Calculated properties

Task: estimate the HSE06 result for self-trapped holes (a peroxide at charge +2) in amorphous In-Ga oxide (In:Ga = 1:5) (on atoms within a few Å of an O site at the top of the valence band, originally bonded to Ga at 1.77 Å, Ga at 1.78 Å, Fermi level at the conduction band minimum, against the perfect film) (remark: a learned potential made the glass; not checked against measurements, and a related check on crystals missed; one site in one model).
Answer: E^f (q = +2) 4.04 eV

Q: What does harmonic transition-state theory on RPBE//rev-vdW-DF2 give for Rh(CH₂CHCH₂)(CO)₂* → Rh(CH₂CHCH₂)(CO)* + CO* on Al(CH₃)-precovered (4.0 nm⁻²) Al/Rh-terminated RhAl(110) (A = 1.01 nm²)?
A: The log10 of the reverse rate coefficient in s⁻¹ per surface site at 300 °C, for unit coverages of the reacting species is 1.3 and the log10 of the reactive sticking coefficient at 300 °C, neglecting site blocking by the layer is -3.6.

Task: estimate the PBEsol ΔSCF on r2SCAN+rVV10 geometries result for a Sn atom (in C6H18N3Sn; bonded to 3 N, and to 2 O of the surface) of the adsorbed product of the step Sn(NMe2)4 → Sn(NMe2)3* + NMe2* on bare m-HfO₂(-111) surface (adsorbate coverage of 0.76 per nm²) (remark: its lab check passed, but had no case like this; its calibration, in a metal, may not carry over; the product may have lower forms).
Answer: EB(Sn 3d5/2) (adsorbate-free surface E_vac = 0, calibrated to one experimental line) 491.87 eV

Task: estimate the r2SCAN with a full core hole result for an O atom (neighbours Zn at 1.87 Å (which has 3 O), Ga at 1.94 Å (5 O), In at 2.18 Å (6 O), Ga at 2.20 Å (5 O); 2.79 Å from the defect) at an O vacancy (charge +2; the missing O was bonded to 1 Ga and 2 Zn; nearest metals Zn at 2.2 Å, Zn at 2.4 Å, Ga at 2.5 Å, Ga at 2.7 Å and Ga at 2.7 Å) in amorphous InGaZnO4 (cooled at 270 K/ps) (remark: such values missed their lab check; a learned potential made the glass; includes a lasting rearrangement of the glass).
Answer: defect-induced shift of the same atom's O K-edge onset -0.22 eV and E_centroid(with defect) − E_centroid(without defect) for the same atom's O K-edge absorption -0.23 eV

Task: estimate the harmonic transition-state theory on RPBE//rev-vdW-DF2 result for TiI₄* + H* → TiI₃* + HI* on Al₃Ti(110) (Al termination, precovered with 17.1 H per nm²) (A = 1.4 nm²) (remark: the surface itself rearranges; the layer rearranges into a higher form than its reference, and a lower one may exist; an adsorbed state may be short-lived; it may split as it lands; close to its periodic image, so may depend on the cell's size; the search may have missed a lower arrangement of the layer; may be too fast, as any rise to the separated fragments isn't counted).
Answer: log10 of the forward rate constant in site⁻¹ s⁻¹ at 200 °C and unit coverages -0.3, log10 of the forward rate constant in site⁻¹ s⁻¹ at 300 °C and unit coverages 2.0 and log10 of the forward rate constant in site⁻¹ s⁻¹ at 400 °C and unit coverages 3.7

Task: estimate the r2SCAN with semicore states result for an O atom (bonded to 2 In and 1 Ga at 1.83 to 2.09 Å) in a-In–Ga–Zn–O with cation ratio In:Ga:Zn = 2:1:3 (pristine, quenched model 7) (remark: such values missed their lab check; a learned potential made the glass).
Answer: C_Q (e²qQ/h) of ¹⁷O 3.94 MHz

Q: What does r2SCAN+rVV10 give for the reaction 1/2 O2(g) → O(surface) on Ge(111):Cl (1 ML Cl on the top Ge atoms) after adsorption of 2.4 O per nm² (cell area 1.25 nm²) (remark: this method missed its lab check on metals; a rebuilt layer, which a real surface needn't reach)?
A: The mean differential reaction energy over the range from zero to this coverage is -1.98 eV and the mean energy change of the reaction on going from 1.6 nm⁻² to this coverage is -2.15 eV.

Q: What does rev-vdW-DF2 give for an ordered monolayer of the carboxylic acid C19H38O2 (R-COOH → RCOO* + H*, R = octadecyl, H* on a surface anion) on pristine AlN(10-10) (molecular coverage 3.24 nm⁻², 1 per periodic cell) (remark: this kind of calculation missed its lab check; such tilts were far too large)?
A: The angle between the chain axis and the surface normal is 53 deg.